DFT results

LaRh6Si4 (P-6m2) by r2SCAN meta-GGA -> formation enthalpy -1.02 eV atom⁻¹
NdNi2Si2 (I4/mmm), (103) surface by BEEF-vdW, on RPBE's structures -> E_ads(N) from BEEF-vdW -0.76 eV
AcIr4B4 (P42/n) by r2SCAN meta-GGA -> density 14.28 g/cm³, energy above the convex hull of competing phases -2 meV/atom, atomisation energy per atom 6.89 eV atom⁻¹, DOS(EF) 0.27 per eV per atom
Cs2Ni4As3P (P4mm) by GGA-PBE -> volume per atom 22.9 Å³ per atom